First-principles data

Calculations on the reaction Mo(CO)6 → Mo(CO)5* + CO at a full inhibitor layer of butyltrihydroxysilane (bound by Si(nBu)(OH)3 + OH* → SiC4H11O3* + H2O; 3.6 per nm²), less one molecule per cell, on a-Al₂O₃ with an OH site density of 7.2 sites/nm² (cell footprint 1.11 nm²) with r²SCAN+rVV10 (remark: one patch of a glass that a learned potential made; the slab has a lower form) yield an interatomic distance between the reacting molybdenum and oxygen atoms at the transition state of 2.93 Å and an interatomic distance between the reacting molybdenum and carbon atoms at the transition state of 3.09 Å.

Calculations on the reaction [C11H19O2]* + Mo(CO)6 → [C11H19O2]Mo(CO)5* + CO at a full inhibitor layer of 2,2,6,6-tetramethyl-3,5-heptanedione (enol) (bound by Hthd + OH* → C11H19O2* + H2O; 1.4 per nm²) on a-SiO₂ with an OH site density of 4.1 sites/nm² (cell footprint 1.45 nm²) with r²SCAN+rVV10 (remark: an unconfirmed saddle; one patch of a glass that a learned potential made; the reference layer relaxed to a lower form; the slab has a lower form) yield an interatomic distance between the reacting molybdenum and oxygen atoms at the transition state of 2.70 Å and an interatomic distance between the reacting molybdenum and carbon atoms at the transition state of 2.74 Å.

With r²SCAN+rVV10, we obtain for the reaction [C7H5O2]* + MoCl5 → Cl* + [C7H5O2]MoCl4 at a full inhibitor layer of benzoic acid (bound by PhCOOH + NH2* → C7H5O2* + NH3; 4.3 per nm²), less one molecule per cell, on amorphous Si₃N₄, surface groups: 4.3 NH₂/nm² + 4.3 NH/nm² (cell footprint 1.16 nm²) (remark: one patch of a glass that a learned potential made; the slab has a lower form) an interatomic distance between the reacting molybdenum and oxygen atoms at the transition state of 2.19 Å, an interatomic distance between the reacting chlorine and silicon atoms at the transition state of 2.37 Å, an interatomic distance between the reacting molybdenum and chlorine atoms at the transition state of 2.41 Å and an interatomic distance between the reacting oxygen and silicon atoms at the transition state of 2.13 Å.